## CaVO2 (space group R-3m)
Meep, on r2SCAN+U with the gap of HSE06 results
extinction ratio of the wire-grid polariser at a wavelength of 365 nm: 0.6 dB
optical transmission through the wire-grid polarizer (WGP) at 365 nm: 95 %

## SmCuSb₂ (space group P4/nmm), gap: HSE06, wavelength: 365, period: 100, width: 30, height: 150
Meep, on PBEsol results
extinction ratio of the wire-grid polariser at a wavelength of 365 nm: 31.8 dB
optical transmission through the wire-grid polarizer (WGP) at 365 nm: 68 %

## La₅Os₂O₁₂ (space group C2/m)
Meep, on r2SCAN with the gap of HSE06 results
extinction ratio of the wire-grid polariser at a wavelength of 365 nm: 1.9 dB
optical transmission through the wire-grid polarizer (WGP) at 365 nm: 93 %

## Ca₃Ag₆In₅ (space group Immm)
Meep, on r2SCAN results
extinction ratio of the wire-grid polariser at a wavelength of 365 nm: 19.0 dB
optical transmission through the wire-grid polarizer (WGP) at 365 nm: 64 %

## LuHgIn (space group P6̄2m)
Meep, on r2SCAN results
extinction ratio of the wire-grid polariser at a wavelength of 365 nm: 31.8 dB
optical transmission through the wire-grid polarizer (WGP) at 365 nm: 70 %

## hcp Co (space group P6₃/mmc)
Meep, on r2SCAN results
extinction ratio of the wire-grid polariser at a wavelength of 365 nm: 28.7 dB
optical transmission through the wire-grid polarizer (WGP) at 365 nm: 72 %

## Y3FeAl3Si2 (space group P-62m)
Meep, on r2SCAN results
extinction ratio of the wire-grid polariser at a wavelength of 365 nm: 35.2 dB
optical transmission through the wire-grid polarizer (WGP) at 365 nm: 66 %

## SmSbS (space group P4/nmm)
Meep, on r2SCAN results
extinction ratio of the wire-grid polariser at a wavelength of 365 nm: 20.5 dB
optical transmission through the wire-grid polarizer (WGP) at 365 nm: 68 %

## Y5Os2O12 (space group C2/m)
Meep, on r2SCAN with the gap of HSE06 results
extinction ratio of the wire-grid polariser at a wavelength of 365 nm: 1.0 dB
optical transmission through the wire-grid polarizer (WGP) at 365 nm: 94 %

## TlGdSe₂ (space group R3̄m)
Meep, on r2SCAN with the gap of HSE06 results
extinction ratio of the wire-grid polariser at a wavelength of 365 nm: 10.9 dB
optical transmission through the wire-grid polarizer (WGP) at 365 nm: 79 %

## Mn₂FeTaO₆ (space group R3)
Meep, on r2SCAN+U with the gap of HSE06 results
extinction ratio of the wire-grid polariser at a wavelength of 365 nm: 3.7 dB
optical transmission through the wire-grid polarizer (WGP) at 365 nm: 85 %

## Heusler Au₂ZrIn (space group Fm3̄m)
Meep, on r2SCAN results
extinction ratio of the wire-grid polariser at a wavelength of 365 nm: 27.9 dB
optical transmission through the wire-grid polarizer (WGP) at 365 nm: 66 %

## Hf₄GaN₂ (space group P6₃/mmc)
Meep, on r2SCAN results
extinction ratio of the wire-grid polariser at a wavelength of 365 nm: 26.1 dB
optical transmission through the wire-grid polarizer (WGP) at 365 nm: 65 %

## Hf₄N₃ (space group R3m)
Meep, on r2SCAN results
extinction ratio of the wire-grid polariser at a wavelength of 365 nm: 17.9 dB
optical transmission through the wire-grid polarizer (WGP) at 365 nm: 64 %

## L21 Cu₂ZrIn
Meep, on r2SCAN results
extinction ratio of the wire-grid polariser at a wavelength of 365 nm: 34.1 dB
optical transmission through the wire-grid polarizer (WGP) at 365 nm: 64 %

## Ca₂Pt₂Zn (space group Immm)
Meep, on r2SCAN+rVV10 results
extinction ratio of the wire-grid polariser at a wavelength of 365 nm: 20.8 dB
optical transmission through the wire-grid polarizer (WGP) at 365 nm: 64 %